DFT results

| Formula | Symmetry | System | Method | Remark | Result | experiment |
|---|---|---|---|---|---|---|
| orthorhombic aluminum oxide | Pbcn, orthorhombic | Pb_Al center, substitution level 1/16 | PBEsol | doubtful: the cell isn't fully relaxed | calculated widest gap in the density of states around EF 2.581 eV; calculated energy gap between occupied and unoccupied states 0.000 eV | undoped Al2O3 (α, R-3c): band gap = 8.8 eV (300 K) |
| tetragonal Pd3Zr | I4/mmm, tetragonal | neutral Zr_Pd center (site 2 of 2), supercell size: 32 atoms | PBEsol | - | D(E) averaged from about 0.4 eV below to about 0.4 eV above EF 0.443 states/eV per atom | - |
| orthorhombic GaH2K | Cmcm, orthorhombic | (001) face, film thickness 4.5 Å | LDA | - | IP 3.14 eV | - |
| monoclinic Ag2BaGeS3Se | Cm, monoclinic | - | r²SCAN | - | crystallographic density Dx 5.098 g/cm³; mean nearest-neighbour (NN) spacing 2.455 Å; lattice parameter a 8.211 Å; cell length b 9.700 Å; unit-cell edge length c 6.371 Å; cell angle beta (conventional cell) 129.5 degrees | - |
| monoclinic Al3BNP3 | Cm, monoclinic | (010) face, film thickness 7.0 Å | r²SCAN+D4 | - | electron affinity χ 4.08 eV | - |
| tetragonal Al4CoGe2Y2 | I4/mmm, tetragonal | - | N12 | - | D(E) averaged from about 0.2 eV below to about 0.2 eV above EF 0.287 states/eV per atom | - |
| trigonal Al3CuRh | P3m1, trigonal | - | r²SCAN | - | D(E) averaged from about 0.4 eV below to about 0.4 eV above EF 0.227 states/eV per atom; energy relative to the composition-weighted average of Cu2Al3 and Rh2Al3 in their P-3m1 forms -108.6 meV per atom | - |
| rhombohedral HfIn2MgO6 | R3, rhombohedral | neutral Va_In center (site 1 of 2), supercell size: 40 atoms | mTASK | - | calculated widest gap in the density of states around EF 2.978 eV; calculated energy gap between occupied and unoccupied states 1.367 eV | - |
| 211 MAX phase AlCTa2 | - | - | BEEF-vdW | - | D(E) averaged from about 0.2 eV below to about 0.2 eV above EF 0.333 states/eV per atom | - |
| trigonal CO2Zr6 | P-31m, trigonal | (10-10) face, film thickness 9.7 Å | r²SCAN | - | surface energy 1.67 J m-2 | - |
| orthorhombic Au10Pd3W2Zn | Amm2, orthorhombic | - | MACE-MPA-0 (machine-learned potential) | - | aggregate shear-wave velocity VS 1.466 km s⁻¹; Debye characteristic temperature from elastic data 191.4 K | - |
| tetragonal LiS2Y | I4_1/amd, tetragonal | neutral Y_Li center, 32-atom simulation cell, with respect to the elemental phases | MACE-MPA-0 (machine-learned potential) | - | defect formation enthalpy ΔHf -1.39 eV | - |
| cubic Al7Cr | Fm-3m, cubic | neutral N_i center, supercell size: 32 atoms | HSE06 | - | D(E) averaged from about 0.4 eV below to about 0.4 eV above EF 0.304 states/eV per atom; spin polarization ratio near the Fermi energy -2.95 %; maximum atom-resolved spin moment 3.569 Bohr magnetons | - |
| fergusonite lanthanum niobate | - | Ge_Nb center, substitution level 1/4 | LDA | doubtful: it includes the strain energy of another functional's geometry | ΔE_sub 6.13 eV | - |
| C5Hf3NbV | - | (010)-oriented slab, thickness t ≈ 9 Å (ordered-cell indices) | WC | - | D(E) averaged from about 0.2 eV below to about 0.2 eV above EF 0.232 states/eV per atom | - |
| monoclinic C5Si4Sn | Cm, monoclinic | N_C center (site 2 of 5), substitution level 1/15 | PET-MAD-S 1.6 (machine-learned potential) | - | ΔE_sub -1.05 eV | - |
| hexagonal CNNb2 | P-6m2, hexagonal | (11-20) face, film thickness 4.5 Å | r²SCAN | - | mean nearest-neighbour (NN) spacing 2.032 Å; film thickness measured between the outermost atomic centers 3.004 Å; shortest interatomic distance 1.968 Å | - |
| Mo2N3 | Cm | neutral C interstitial, 30-atom cell | HSE06 | - | calculated energy gap between occupied and unoccupied states 0.000 eV | - |
| monoclinic B2Ba2MnO6 | C2/m, monoclinic | (100) face, film thickness 12.5 Å | HSE06 | not the ground state | electron affinity χ 0.69 eV | - |
| monoclinic Cu2InS6Sn2Y | C2, monoclinic | - | r²SCAN | - | average volume per atom 21.5 Å^3/atom | - |
| LaZnAl | C2/m | neutral Zn-on-Al antisite, 24-atom cell | r²SCAN+SOC | - | D(E) averaged from about 0.4 eV below to about 0.4 eV above EF 0.474 states/eV per atom | - |
| orthorhombic ZnSiN2 | Pna21 | Sb substituting for Si, 1 in 8 | r²SCAN | - | net spin magnetic moment per cell 1 Bohr magnetons; maximum atom-resolved spin moment 0.200 Bohr magnetons | - |
| V3N2 | R-3c | neutral N interstitial, 40-atom cell, V-rich | r²SCAN | - | defect formation enthalpy ΔHf 2.24 eV | - |
| Ga5AlN3Sb3 | Cm | (010) surface, 11.1 Å film | PBEsol | - | electron affinity χ 4.03 eV | - |